With r2SCAN meta-GGA, we obtain for intermetallic MgAg14Ga (Amm2, #38) a formation enthalpy of -0.02 eV per atom.

Calculations on Y5Ru19P12 (yttrium ruthenium phosphide) (P-62m, #189) with r2SCAN meta-GGA (remark: metallic, and in good metals electrons carry most of the heat) yield a bulk-to-shear modulus ratio of 2.35, a longitudinal wave speed cL of 6.40 km s⁻¹, a transverse elastic wave velocity vt of 3.33 km s⁻¹, a Debye-averaged speed of sound of 3.73 km s⁻¹, a Debye characteristic temperature of 453 K and a minimum phonon thermal conductivity of 1.2 W/m-K.